Computed values

Calculations on the reaction Mo-[C3H7Si]* + MoCl5 → Mo-MoCl4* + [C3H7Si]Cl at a full inhibitor layer of trichloro(propyl)silane (bound by Si(nPr)Cl3 → SiC3H7* + 3 Cl*; 2.0 per nm²) on bare Mo(110) slab (cell footprint 1.54 nm², gas pressure set to 10 Pa) with transition-state theory on r²SCAN+rVV10 (remark: not checked against measurements; a higher saddle may lie on the way; from a constrained structure, not a true saddle; other bonds change too; with estimated vibrations) yield a log10 of the reverse rate constant in s⁻¹ (400 °C) of 6.0. Calculations on the reaction C6H6N* + H2O → aniline + OH* at a full inhibitor layer of aniline (bound by aniline → C6H6N* + ½ H2; 1.9 per nm²) on bare Ru(0001) (1.57 nm² cell, gas at 10 Pa) with transition-state theory on rev-vdW-DF2//r²SCAN+rVV10 (remark: r2SCAN+rVV10 missed its lab check on layers' densities and losses) yield a log10 of the reverse rate constant in s⁻¹ (250 °C) of 12.7, a Arrhenius activation energy of desorption of the gaseous product (250 °C) of 2.70 eV, a log10 of the rate constant of desorption of the gaseous product in s⁻¹ (250 °C) of -6.3 and a log10 of the reaction probability per collision (250 °C) of -15.4. With transition-state theory on optB88-vdW//r²SCAN+rVV10, we obtain for the reaction MoCl5 → MoCl4* + Cl* at a full inhibitor layer of butanal (bound by butanal → C4H7O* + H*; 3.8 per nm²), less one molecule per cell, on clean (001) surface of C54-type TiSi2 (cell footprint 1.57 nm², gas pressure set to 10 Pa) (remark: not checked against measurements; an unconfirmed saddle; other bonds change too; the inhibitors move aside, over an unknown barrier; the slab has a lower form; with estimated vibrations) a log10 of the reverse rate constant in s⁻¹ (400 °C) of 6.7 and a log10 of the reaction probability per collision (400 °C) of 0.0. With transition-state theory on rev-vdW-DF2//r²SCAN+rVV10, we obtain for the reaction MoF6 → MoF5* + F* at a full inhibitor layer of acetic acid (bound by AcOH → C2H3O2* + ½ H2; 7.4 per nm²), less one molecule per cell, on bare W(110) (1.48 nm² cell, gas at 10 Pa) (remark: not checked against measurements; a product has no bond to the surface, and might desorb; each molecule is taken to wait as the bound ion; with estimated vibrations) a log10 of the reverse rate constant in s⁻¹ (400 °C) of 0.8. Calculations on the reaction F* + aniline → NHPh* + HF on amorphous Al2O3 with 7.2 × 10¹⁴ F atoms/cm² (cell footprint 1.11 nm², gas pressure set to 10 Pa) with transition-state theory on r²SCAN+rVV10 (remark: this method missed its lab check on sticking probabilities; one patch of a glass that a learned potential made; the slab has a lower form) yield a log10 of the reverse rate constant in s⁻¹ (250 °C) of 12.2 and a log10 of the reaction probability per collision (250 °C) of -8.8. Calculations on the reaction C4H10N* + H2O → BuNH2 + OH* at a full inhibitor layer of butylamine (bound by BuNH2 → C4H10N* + ½ H2; 6.1 per nm²) on bare Cu(111) slab (cell footprint 1.48 nm², gas pressure set to 10 Pa) with transition-state theory on optB88-vdW//r²SCAN+rVV10 (remark: r2SCAN+rVV10 missed its lab check on layers' densities and losses; an unconfirmed saddle; with estimated vibrations) yield a log10 of the reverse rate constant in s⁻¹ (250 °C) of 9.0 and a log10 of the reaction probability per collision (250 °C) of -5.9. With transition-state theory on rev-vdW-DF2//r²SCAN+rVV10, we obtain for the reaction O-H* + RuCp2 → O-Ru(C5H5)* + CpH (RuCp2 = bis(cyclopentadienyl)ruthenium) on amorphous SiO2 film surface with an areal OH density of 4.1/nm² (cell footprint 1.45 nm², gas pressure set to 10 Pa) (remark: this method missed its lab check on sticking probabilities; includes a surface proton's move; one patch of a glass that a learned potential made; the reference surface relaxed to a lower form; the slab has a lower form) a log10 of the reverse rate constant in s⁻¹ (250 °C) of 12.3. With transition-state theory on rev-vdW-DF2//r²SCAN+rVV10, we obtain for the reaction O-H* + Hf(NEtMe)4 → O-Hf(NEtMe)3* + HNEtMe (Hf(NEtMe)4 = tetrakis(ethylmethylamido)hafnium) at a full inhibitor layer of (dimethylamino)trimethylsilane (bound by SiMe3(NMe2) + H* → SiC3H9* + C2H7N; 2.5 per nm²), less one molecule per cell, on amorphous HfO2 with 6.7 OH per nm² (1.19 nm² cell, gas at 10 Pa) (remark: not checked against measurements; one patch of a glass that a learned potential made; the top may be a constrained point on the way into the layer; with estimated vibrations) a log10 of the reverse rate constant in s⁻¹ (250 °C) of 3.9 and a log10 of the reaction probability per collision (250 °C) of -12.0. With transition-state theory on r²SCAN+rVV10, we obtain for the reaction Mo(cht)(CO)3 → Mo(cht)(CO)2* + CO* (Mo(cht)(CO)3 = tricarbonyl(cycloheptatriene)molybdenum) on bare TiN(100) (1.16 nm² cell, gas at 10 Pa) (remark: this method missed its lab check on sticking probabilities) a log10 of the reverse rate constant in s⁻¹ (250 °C) of -3.2. With transition-state theory on HSE06-D3(BJ)//r²SCAN+rVV10, we obtain for the reaction MoCl5 → MoCl4* + Cl* at a full inhibitor layer of bis(dimethylamino)dimethylsilane (bound by SiMe2(NMe2)2 + H* → SiC4H12N* + C2H7N; 2.3 per nm²), less one molecule per cell, on hydroxylated m-ZrO2(-111) with 4.5 × 10¹⁴ bridging OH/cm² (cell footprint 1.33 nm², gas pressure set to 10 Pa) (remark: not checked against measurements; from a constrained structure, not a true saddle; in the adsorbed product the ligand only bridges to the surface; other bonds change too; with estimated vibrations) a log10 of the reverse rate constant in s⁻¹ (400 °C) of 7.9. With transition-state theory on HSE06-D3(BJ)//r²SCAN+rVV10, we obtain for the reaction O-H* + HfCl4 → O-HfCl3* + HCl at a full inhibitor layer of 3-hexyne (bound by hexyne + H* → C6H11*; 2.8 per nm²), less one molecule per cell, on Cu2O(100) with a bridging OH density of 5.6 nm⁻², as a model of the native oxide on Cu (cell footprint 1.43 nm², gas pressure set to 10 Pa) (remark: not checked against measurements; an unconfirmed saddle; other bonds change too; with estimated vibrations) a log10 of the reverse rate constant in s⁻¹ (250 °C) of 11.8 and a log10 of the reaction probability per collision (250 °C) of 0.0. Calculations on the reaction [C2H5O]* + Hf(NMe2)4 → NMe2* + [C2H5O]Hf(NMe2)3 (Hf(NMe2)4 = tetrakis(dimethylamido)hafnium) at a full inhibitor layer of ethanol (bound by EtOH + OH* → C2H5O* + H2O; 4.7 per nm²) on amorphous Ta2O5 film surface with an areal OH density of 4.7/nm² (cell footprint 1.27 nm², gas pressure set to 10 Pa) with transition-state theory on HSE06-D3(BJ)//r²SCAN+rVV10 (remark: not checked against measurements; from a constrained structure, not a true saddle; in the adsorbed product the ligand only bridges to the surface; one patch of a glass that a learned potential made; the products lie above the transition state; the slab has a lower form; with estimated vibrations) yield a log10 of the reverse rate constant in s⁻¹ (250 °C) of 3.6. Calculations on the reaction N-H* + WOCl4 → N-WOCl3* + HCl on amorphous Si3N4 with 4.3 NH2 and 4.3 NH per nm² (1.16 nm² cell, gas at 10 Pa) with transition-state theory on optB88-vdW//r²SCAN+rVV10 (remark: r2SCAN+rVV10 missed its lab check on sticking probabilities; its edge-sharing tetrahedra may be unusually reactive; one patch of a glass that a learned potential made; the saddle may be that of another motion; the slab has a lower form) yield a log10 of the reverse rate constant in s⁻¹ (250 °C) of 12.2 and a log10 of the reaction probability per collision (250 °C) of 0.0. With transition-state theory on optB88-vdW//r²SCAN+rVV10, we obtain for the reaction CoCp2 → C10H9Co* + H* (by C-H scission; CoCp2 = bis(cyclopentadienyl)cobalt) at a full inhibitor layer of acetylacetone (enol) (bound by Hacac → C5H7O2* + ½ H2; 2.7 per nm²) on bare Co(0001) slab (cell footprint 1.47 nm², gas pressure set to 10 Pa) (remark: not checked against measurements; its electronic state is in doubt; the inhibitors move aside, over an unknown barrier; with estimated vibrations) a log10 of the reverse rate constant in s⁻¹ (250 °C) of -3.8. Calculations on the reaction Ru(EtCp)2 → C14H17Ru* + H* (by C-H scission; Ru(EtCp)2 = bis(ethylcyclopentadienyl)ruthenium) at a full inhibitor layer of aniline (bound by aniline → C6H6N* + ½ H2; 3.4 per nm²), less one molecule per cell, on bare WC(0001), ending in W (cell footprint 0.88 nm², gas pressure set to 10 Pa) with transition-state theory on r²SCAN+rVV10 (remark: not checked against measurements; with estimated vibrations) yield a log10 of the reverse rate constant in s⁻¹ (250 °C) of 4.1 and a log10 of the reaction probability per collision (250 °C) of 0.0.